With HSE06+SOC, we obtain for chalcopyrite SnBeAs2 in I-42d, #122 an intrinsic a-axis conductivity normalised by the relaxation time τ at 600 K of 4.2e-05 ×10¹⁸ per Ω m s, an intrinsic a-axis conductivity normalised by the relaxation time τ at 900 K of 0.0046 ×10¹⁸ per Ω m s, an intrinsic c-axis conductivity per unit relaxation time (σc/τ) at T = 600 K of 1.8e-05 ×10¹⁸ per Ω m s and an intrinsic c-axis conductivity per unit relaxation time (σc/τ) at T = 900 K of 0.0022 ×10¹⁸ per Ω m s.
Calculations on monoclinic GaCa2GeP in P2_1/m, #11 with r²SCAN+SOC (remark: The undoped crystal's own electrons and holes change the coefficient by 10 μV/K or more up to 10¹⁹ per cm³ at 300 K, up to 10¹⁹ at 600 K and up to 10²⁰ at 900 K, and the second set's often at heavier doping and lower temperature too. Those values hang on the gap, and on giving electrons and holes the same relaxation time. r2SCAN usually makes a gap too narrow. HSE06 gives these bands a gap of 0.34 eV) yield a conductivity-to-relaxation-time ratio (undoped, most conductive direction, 300 K) of 1.4 ×10¹⁸ per Ω m s, a conductivity-to-relaxation-time ratio (undoped, most conductive direction, 600 K) of 7.6 ×10¹⁸ per Ω m s, a conductivity-to-relaxation-time ratio (undoped, most conductive direction, 900 K) of 17 ×10¹⁸ per Ω m s, a σ2/τ (undoped, 300 K) of 0.29 ×10¹⁸ per Ω m s, a σ2/τ (undoped, 600 K) of 1.4 ×10¹⁸ per Ω m s and a σ2/τ (undoped, 900 K) of 2.8 ×10¹⁸ per Ω m s.
Calculations on tetragonal Ca5Si3 in I4/mcm, #140 with r²SCAN+SOC (remark: The undoped crystal's own electrons and holes change the coefficient by 10 μV/K or more up to 10²¹ per cm³ at 300 K, up to 10²¹ at 600 K and up to 10²¹ at 900 K, and the second set's often at heavier doping and lower temperature too. Those values, of which some even have their sign reversed, hang on the overlap, and on giving electrons and holes the same relaxation time. r2SCAN can close a real gap. HSE06 gives these bands no gap) yield an intrinsic σ/τ at 300 K of 14 ×10¹⁸ per Ω m s, an intrinsic σ/τ at 600 K of 19 ×10¹⁸ per Ω m s and an intrinsic σ/τ at 900 K of 25 ×10¹⁸ per Ω m s.
With r²SCAN+SOC, we obtain for Ag2HgSnTeSe3 in Cm (remark: The undoped crystal's own electrons and holes change the coefficient by 10 μV/K or more up to 10¹⁹ per cm³ at 300 K, up to 10²⁰ at 600 K and up to 10²⁰ at 900 K, and the second set's often at heavier doping and lower temperature too. Those values, of which some even have their sign reversed, hang on the gap, and on giving electrons and holes the same relaxation time. r2SCAN can close a real gap. HSE06 gives these bands a gap of 0.23 eV) an intrinsic σ/τ at 300 K of 0.68 ×10¹⁸ per Ω m s, an intrinsic σ/τ at 600 K of 2.0 ×10¹⁸ per Ω m s and an intrinsic σ/τ at 900 K of 3.8 ×10¹⁸ per Ω m s.
With HSE06+SOC, we obtain for monoclinic HgMgSe2 in Cm, #8 a conductivity-to-relaxation-time ratio (undoped, most conductive direction, 900 K) of 0.00087 ×10¹⁸ per Ω m s, a σ2/τ (undoped, 900 K) of 0.00066 ×10¹⁸ per Ω m s and an undoped electrical conductivity normalised by relaxation time τ (third principal axis, 900 K) of 0.00062 ×10¹⁸ per Ω m s.
Calculations on hexagonal CuLaSi in P6_3/mmc, #194 with HSE06+SOC yield an intrinsic a-axis conductivity normalised by the relaxation time τ at 300 K of 190 ×10¹⁸ per Ω m s, an intrinsic a-axis conductivity normalised by the relaxation time τ at 600 K of 180 ×10¹⁸ per Ω m s, an intrinsic a-axis conductivity normalised by the relaxation time τ at 900 K of 180 ×10¹⁸ per Ω m s, an intrinsic c-axis conductivity per unit relaxation time (σc/τ) at T = 300 K of 46 ×10¹⁸ per Ω m s, an intrinsic c-axis conductivity per unit relaxation time (σc/τ) at T = 600 K of 44 ×10¹⁸ per Ω m s and an intrinsic c-axis conductivity per unit relaxation time (σc/τ) at T = 900 K of 43 ×10¹⁸ per Ω m s.
With HSE06+SOC, we obtain for triclinic VBa4N4 in P-1, #2 an intrinsic σ/τ at 300 K of 0.0032 ×10¹⁸ per Ω m s, an intrinsic σ/τ at 600 K of 0.27 ×10¹⁸ per Ω m s and an intrinsic σ/τ at 900 K of 1.4 ×10¹⁸ per Ω m s.
Calculations on rhombohedral Bi2Ge2Te5 in R3m, #160 with HSE06+SOC yield an intrinsic a-axis conductivity normalised by the relaxation time τ at 300 K of 6.8 ×10¹⁸ per Ω m s, an intrinsic a-axis conductivity normalised by the relaxation time τ at 600 K of 11 ×10¹⁸ per Ω m s and an intrinsic a-axis conductivity normalised by the relaxation time τ at 900 K of 15 ×10¹⁸ per Ω m s.